Computed values

We ran DFT (PBE) on SnSiO$_{4}$ (C222$_{1}$) and found that its average electron effective mass is 0.58 m_e.

When BiSbS$_{3}$ (Cm) is calculated with DFT-LDA, the average electron effective mass is 0.24 m_e.

When SnCN$_{2}$H$_{5}$I$_{2}$Br (Pm) is calculated with DFT-LDA, the average electron effective mass is 0.27 m_e.

We ran GLLB-SC on Ge$_{2}$SSe (P2$_{1}$/m) and found that its average electron effective mass is 0.28 m_e.

We ran PBE+D3(BJ) on Hf$_{4}$S$_{3}$Se$_{5}$ (Cm) (remark: doubtful) and found that its average electron effective mass is 0.45 m_e.

When LiScBiNbO$_{6}$ (Pm) is calculated with DFT (PBEsol) (remark: doubtful), the average electron effective mass is 1.50 m_e.

We ran PBE+D3(BJ) on a sheet of InGaSe2 (P63mc) (3 layers) and found that its average electron effective mass is 0.14 m_e.

When a sheet of BiSbSeTe$_{2}$ (C2/m) (1 layer thick) is calculated with PBE+D3(BJ), the average electron effective mass is 0.10 m_e.

We ran DFT (PBEsol) on Ga$_{6}$As$_{3}$PN$_{2}$ (P1) and found that its average electron effective mass is 0.09 m_e.

When the indium aluminum gallium nitride InAlGaN$_{3}$ (Cc) is calculated with DFT (PBE), the average electron effective mass is 0.19 m_e.

We ran DFT (PBE) on NaLi3C2O6 (C2/m) and found that its average electron effective mass is 0.77 m_e.

We ran AM05 on the magnesium cadmium zinc oxide Mg$_{3}$Cd$_{2}$ZnO$_{6}$ (C2/m) and found that its average electron effective mass is 0.22 m_e.

When Al$_{3}$InGa$_{2}$P$_{2}$Sb$_{4}$ (C2) is calculated with DFT (PBEsol) (remark: doubtful: the gap is so narrow that the bands may be inverted), the average electron effective mass is 0.06 m_e.

We ran PBE+D3(BJ) on Cs$_{2}$AgBiI$_{4}$Br$_{2}$ (I4/mmm) and found that its average electron effective mass is 0.23 m_e.

We ran DFT (PBEsol) on Hf$_{3}$Si$_{3}$N$_{8}$ (C2) and found that its average electron effective mass is 0.63 m_e.

When a sheet of PtS2 (P-3m1) (2 layers) is calculated with rev-vdW-DF2, the average electron effective mass is 0.38 m_e.